Simulation summary

Cs1 F2 Rb1 in P4/mmm
functional: GGA-PBEsol
volume: 21.3 A^3/atom

C3 Ge1 Si3 Sn1 in C2
functional: GGA-PBEsol
ΔEf: 0.27 eV atom⁻¹

K2 Nb1 O6 Sb1 in Pmm2, -1% biaxial strain in the (100) plane
functional: GGA-PBEsol
largest Nb–ligand distance in the first coordination shell: 2.055 angstrom
εzz (z normal to the (100) plane): 0.390 %

Cd1 O3 Zn2 in Cmc2_1, +1% biaxial strain in the (001) plane
functional: GGA-PBE
remark: without LO-TO splitting
highest Γ-point phonon frequency: 489 cm-1

Ga1 Ni3 Pb1 Zn3 in Amm2
functional: PET-OMat-S (machine-learned potential)
remark: without LO-TO splitting
highest Γ-point phonon frequency: 223 cm-1

Mo1 Ta1 W1 in Fmm2, +3% uniaxial strain along [100]
functional: GGA-PBE
largest Mo–ligand distance in the first coordination shell: 2.812 angstrom
mean ε_trans: -0.843 %

Au1 Cr1 O2 in C2/m
functional: LDA (VWN)+U
maximum local spin moment: 2.636 μB

LaN3O6 in R3m, -3.6% biaxial strain in the (0001) plane
functional: B3LYP
calculated energy band gap: 4.50 eV

Al2 Ga1 In4 P7 in R3m, at 1 GPa
functional: GFN1-xTB (tight binding)
volume: 23.9 A^3/atom

fluorite-type CoSi2 in Fm-3m
functional: PW91
C44: 82.66 GPa
lab value: C44 = 84 GPa (single crystal, 298 K, ultrasonic)

GaAl2AsSb2 in Pm, +0.75% shear strain between [010] and [100]
functional: GW (G0W0@PBEsol)
calculated energy band gap: 0.99 eV

Cr3 Li4 O8 V1 in C2
functional: r²SCAN
magnetization M: 0.06 μB/atom

Ca1 I1 P1 Pb1 in Pmm2
functional: GGA-PBE
ΔEf: -0.68 eV atom⁻¹

Ga1 Pb1 Ti6 in P-6m2
functional: GGA-PBEsol
remark: doubtful: it includes the strain energy of another functional's geometry
ΔEf: -0.18 eV atom⁻¹

Al2 As1 P1 in R3m, -0.5% uniaxial strain along [1-100]
functional: PET-OMat-S (machine-learned potential)
elastic strain energy: 0.203 meV atom⁻¹
uniaxial stress σ (positive in tension): -0.578 GPa

Ba1 Si4 Sr1 in I-4m2, -0.75% biaxial strain in the (001) plane
functional: GGA-PBEsol
volume: 23.2 A^3/atom